DFT results

Compound  Space group  System  Theory  Remark  Result
silanol-terminated SiO2(101) in the α-cristobalite structure, α_OH = 4.9 OH/nm² (single silanols only)  -  reaction O-Hf(MeCp)2(OMe)* + H2O → O-Hf(MeCp)(OH)(OMe)* + MeCpH (co-reactant's ligand exchange; following O-H* + Hf(MeCp)2Me(OMe) → O-Hf(MeCp)2(OMe)* + CH4; the grafted Hf is bonded to one O of the surface), 1.63 nm² cell  transition-state theory on ωB97M-V//r2SCAN+rVV10  r2SCAN+rVV10 missed its lab check on barriers; a higher saddle may lie on the way  log10 of the rate constant in s⁻¹ from the adsorbed state at 300 °C 2.2; log10 of the rate constant in s⁻¹ from the adsorbed state at 400 °C 3.8
(Gd,Ti):ZrO2, tetragonal P42/nmc, 12.5% Gd plus 6.25% Ti cation-site substitution with compensating vacancies on 3.12% of O sites  -  stress-free, one quasi-random Zr26Gd4Ti2O62 cell  HSE06 on r2SCAN+rVV10 geometries  not checked against measurements; 4f levels left out  calculated band gap (counting any defect levels) 5.00 eV
freestanding (101)-oriented ZrO2 thin film 8 cation layers thick, cut from the ferroelectric orthorhombic Pca2_1 phase  -  polar axis c, 1×2 cell, with 1 × (F⁻ added on the positive face and O replaced by F on the negative face) per 74 Å² cell  PBEsol on r2SCAN+rVV10 geometries  not checked against measurements; includes the effect of the field from its faces' net charge  surface excess energy per unit area, averaged over the top and bottom surfaces and referenced to the crystal and free HF and H2O at 0 K 1.275 J/m2; relative energy ΔE with the bulk m-phase (P21/c) and isolated HF and H2O at 0 K as reference states 421.0 meV per cation; reaction energy ΔE_r of the bare film with HF, releasing H2O, per pair of charges placed on the faces (negative if exothermic) -4.714 eV
homogeneous gas-phase protolytic reaction between WCl6 and N2H4 producing W(NH2NH)Cl5 and HCl  -  -  CCSD(T)//ωB97X-D3(BJ)  the same calculation in ωB97M-V missed its lab check on activation energies; its basis overbinds saddles with such heavy atoms, so the barrier is probably too low  activation enthalpy at 298 K relative to the separated reactants on the singlet surface 43.1 kJ/mol
amorphous In-Ga-Zn oxide (In:Ga:Zn = 1:2:1)  -  Ga atom (neighbours O at 1.83, 1.83, 1.84 and 1.86 Å; nearest metal Zn at 3.09 Å; 4.48 Å from the defect) at an O vacancy (charge +1; the missing O was bonded to 3 Ga; nearest metals Ga at 1.8 Å, Ga at 1.8 Å, Ga at 2.4 Å, Ga at 3.3 Å and Zn at 3.4 Å)  HSE06 on r2SCAN geometries  a learned potential made the glass; this form is never the stable one in HSE06  atomic s spin population ρ_s in the PAW sphere 0.001 electrons; p contribution to the atom's net spin in its projector augmented-wave (PAW) sphere 0.001 electrons; d spin density integrated over the atom's PAW sphere 0.001 electrons
F-modified TiN(100) (5.6 F nm⁻² added to the bare surface)  -  recoil ejection of F from the surface, kick along the outward normal to the F atom, which has 1 F-Ti bond to the surface and is outermost, 0.71 nm² cell at 0 K, one trajectory after a recoil of 6.625 eV  r2SCAN molecular dynamics  the fragment may still share charge with the slab where its flight was stopped  local moment μ_F (within atomic spheres, t = 6.85 fs) 0.00 μB; local moment μ_F (within atomic spheres, t = 14.96 fs) 0.00 μB; local moment μ_F (within atomic spheres, t = 23.1 fs) 0.00 μB; local moment μ_F (within atomic spheres, t = 34.72 fs) 0.31 μB; local moment μ_F (within atomic spheres, t = 47.89 fs) 0.43 μB
the aqueous equilibrium [VF6]⁻ + F⁻ ⇌ [VF7]²⁻  -  -  PBE0-D3(BJ)/SMD//B3LYP-D4 with 12 explicit outer waters  the same calculation in ωB97M-V/SMD missed its lab check; the method's mean absolute error on like measurements is 2.2 log units  log stability constant (log₁₀ K) at 25 °C -16.3
gas-phase dissociation RhMe(CO)3⁻ → Rh(CO)3 + CH3⁻  -  -  ωB97M-V//ωB97X-D3(BJ)  not checked against measurements  fragmentation energy at 0 K 3.21 eV
clean NiSi(010) (Pnma setting, b the shortest axis)  -  reaction HfCl4 → HfCl3* + Cl* at a full inhibitor layer of aniline (bound by aniline → C6H6N* + H*; 2.7 per nm²), less one molecule per cell,, 1.13 nm² cell, gas at 10 Pa  transition-state theory on rev-vdW-DF2//r2SCAN+rVV10  not checked against measurements; other bonds change too; the slab has a lower form; with estimated vibrations  Arrhenius activation energy for reaction from the adsorbed state (250 °C) 0.31 eV; base-10 logarithm of the unimolecular rate constant from the adsorbed state in s⁻¹ at 250 °C 10.1; log10(k_rev/s⁻¹) at 250 °C 12.3; log10 of the site-normalised forward rate (s⁻¹) at 250 °C, reverse step neglected 4.1
bixbyite In2O3  Ia-3  B on In's site, C2-symmetric In site, neutral, B relaxed off the site, like an interstitial beside a vacancy, 1e20 defects/cm³  r2SCAN + T-matrix and Boltzmann transport  this method missed its lab check  k_L (T = 200 K) 13.2 W/(m K); k_L (T = 400 K) 7.23 W/(m K); k_L (T = 600 K) 5.23 W/(m K)
bare copper(110)  -  inhibitor layer of (dimethylamino)trimethylsilane (bound by SiMe3(NMe2) → SiC5H14N* + ½ H2), 1.08 nm² cell  optB88-vdW//r2SCAN+rVV10  r2SCAN+rVV10 missed its lab check on layers' densities and losses  reaction energy per added molecule from 0 to 0.9 per nm² -0.63 eV; reaction energy per added molecule from 0.9 to 1.9 per nm² -0.61 eV; reaction energy per added molecule from 1.9 to 2.8 per nm² 0.65 eV
Y–O bond cleavage in YF2(H2O)-OY(OH)2(H2O) (a cluster model of Y2O3) by HF in aqueous solution  -  3 further explicit waters, etchant at 1 mol/L, a path on which the metal first binds the new group  PBE0-D3(BJ)/SMD//B3LYP-D4  this method missed its lab check; in ωB97M-V/SMD it lies below a neighboring minimum, so is no barrier from that side; includes the metal's uptake of water; the metal may hold too few waters; forms with a further bridge, which can be much lower, were left out  relative Gibbs energy of TS2 (2 H transfers, 25 °C, separated reactants = 0) -77.0 kJ/mol
bare Rh(111)  -  surface Rh atom (bonded to 9 Rh, and to O of the adsorbate; level with the adsorbate-free surface's top heavy atom; one of 3 alike) beside intact adsorbed OH, coverage 1.01 per nm²  PBEsol ΔSCF on r2SCAN+rVV10 geometries  -  binding energy of the Rh 3d5/2 photoemission line (zero at the Fermi level, calibrated using one measured line) 306.91 eV; Rh 3d5/2 core-level shift with respect to the substrate line -0.31 eV
Ag3 cluster on Mo(110)  -  lowest form found, unreacted with the surface  RPBE  the same calculation in r2SCAN+rVV10 missed its lab check  E_b/n relative to isolated adatoms (positive = attractive) 0.03 eV; binding energy of one atom to the rest of the adsorbed cluster, relative to an isolated adatom (positive if bound) 0.04 eV; per-atom energy with the bulk metal as zero -0.27 eV; E_b/n relative to isolated gas-phase atoms (positive = bound) 2.28 eV
outward C diffusion at Pd(111)  -  1.7 C atoms/nm², from its most stable site up to 2.15 Å deep to that on the surface  BEEF-vdW + harmonic transition-state theory on rescaled rev-vdW-DF2 geometries and vibrations  -  lg(k/s⁻¹) at 200 °C 3.7; lg(k/s⁻¹) at 300 °C 5.3; lg(k/s⁻¹) at 400 °C 6.4
gas-phase dissociative ionization e⁻ + AlMe2(SiH3) → AlMe2 + SiH3⁺ + 2 e⁻  -  -  PBE0-D3(BJ)//ωB97X-D3(BJ)  not checked against measurements  minimum energy thermochemically required for the reaction at 0 K 11.14 eV